Calculated properties

* VV⁰ in 3C-SiC, 1.1% ¹³C and 4.7% ²⁹Si: VASP (PBE) and PyCCE contact coupling a of ¹³C at C1 48.0 MHz, nuclear memories per centre 0.663, Ramsey time T2* 2.27 µs
* NV⁻ in diamond with back Si at (0, 0, +1)% strain, 0.8% ¹³C and 10% ²⁹Si: VASP (PBE) and PyCCE contact coupling a of ¹³C at C1 102 MHz, nuclear memories per centre 0.325, Ramsey time T2* 2.97 µs, Hahn-echo time T2 1.23 ms